{"formula": "glassy Si:H (42 at.% H, 1.923 g/cm3)", "xc": "r²SCAN", "remark": "a learned potential made the glass", "static relative permittivity εr": 9.961}
{"formula": "glassy SiBPOx (Si:B:P = 43:40:17)", "xc": "r²SCAN", "remark": "a learned potential made the glass", "static relative permittivity εr": 3.804}
{"formula": "glassy AlHfYOx (Al:Hf:Y = 66:24:10)", "xc": "r²SCAN", "remark": "a learned potential made the glass", "static relative permittivity εr": 11.217}
{"formula": "glassy Sn-Zn-O (cation ratio Sn:Zn = 52:48)", "xc": "r²SCAN", "remark": "a learned potential made the glass", "static relative permittivity εr": 14.042}
{"formula": "glassy In-Ga-Zn-O (cation ratio In:Ga:Zn = 72:23:5)", "xc": "r²SCAN", "remark": "a learned potential made the glass", "static relative permittivity εr": 14.517}
{"formula": "amorphous Si64Ba36 oxynitride with 49% N", "xc": "r²SCAN", "remark": "a learned potential made the glass", "static relative permittivity εr": 10.984}
{"formula": "glassy LaAlHfSiOx (La:Al:Hf:Si = 38:24:21:17)", "xc": "r²SCAN", "remark": "a learned potential made the glass", "static relative permittivity εr": 16.683}
{"formula": "glassy tantalum niobium oxide (Ta₀.₅₆Nb₀.₄₄O₂.₅)", "xc": "r²SCAN", "remark": "a learned potential made the glass", "static relative permittivity εr": 20.129}
{"formula": "amorphous As15Se85", "xc": "r²SCAN", "remark": "a learned potential made the glass", "static relative permittivity εr": 9.398}
{"formula": "glassy BSiTiZrOx (B:Si:Ti:Zr = 33:27:21:19)", "xc": "r²SCAN", "remark": "a learned potential made the glass", "static relative permittivity εr": 8.988}
{"formula": "glassy TiGeAlLaOx (Ti:Ge:Al:La = 56:31:7:6)", "xc": "r²SCAN", "remark": "a learned potential made the glass", "static relative permittivity εr": 17.298}
{"formula": "glassy SiN (atomic ratio Si:N = 47:53, 2.884 g/cm3)", "xc": "r²SCAN", "remark": "a learned potential made the glass", "static relative permittivity εr": 9.610}
{"formula": "amorphous Al51La33Ta16 oxide", "xc": "r²SCAN", "remark": "a learned potential made the glass", "static relative permittivity εr": 15.116}
{"formula": "amorphous Hf71Ta12Al10Zr7 oxide", "xc": "r²SCAN", "remark": "a learned potential made the glass", "static relative permittivity εr": 18.431}
{"formula": "glassy Al-B-O-N (cation ratio Al:B = 72:28, N/(N+O) = 0.36)", "xc": "r²SCAN", "remark": "a learned potential made the glass", "static relative permittivity εr": 8.057}
{"formula": "glassy SiBCaAlOx (Si:B:Ca:Al = 41:23:19:17)", "xc": "r²SCAN", "remark": "a learned potential made the glass", "static relative permittivity εr": 5.683}
{"formula": "amorphous Hf64Al36 oxide", "xc": "r²SCAN", "remark": "a learned potential made the glass", "static relative permittivity εr": 16.408}
{"formula": "amorphous Si66Ca34 oxynitride with 52% N", "xc": "r²SCAN", "remark": "a learned potential made the glass", "static relative permittivity εr": 9.967}
{"formula": "amorphous Zr57La33Y10 oxide", "xc": "r²SCAN", "remark": "a learned potential made the glass", "static relative permittivity εr": 24.401}
{"formula": "glassy As–Sb–Te–Se (28 at.% As, 23 at.% Sb, 24 at.% Te and 25 at.% Se)", "xc": "r²SCAN", "remark": "a learned potential made the glass", "static relative permittivity εr": 25.902}
{"formula": "glassy Sb–Se (54 at.% Sb and 46 at.% Se)", "xc": "r²SCAN", "remark": "a learned potential made the glass", "static relative permittivity εr": 34.759}
{"formula": "glassy In-Zn-Sn-O (cation ratio In:Zn:Sn = 52:36:12)", "xc": "r²SCAN", "remark": "a learned potential made the glass", "static relative permittivity εr": 14.981}
{"formula": "glassy Si–As–Te–Se (9 at.% Si, 20 at.% As, 41 at.% Te and 30 at.% Se)", "xc": "r²SCAN", "remark": "a learned potential made the glass", "static relative permittivity εr": 16.453}
{"formula": "glassy gallium zinc tin oxide (Zn/(Ga+Zn+Sn) = 0.07, Sn/(Ga+Zn+Sn) = 0.06)", "xc": "r²SCAN", "remark": "a learned potential made the glass", "static relative permittivity εr": 11.382}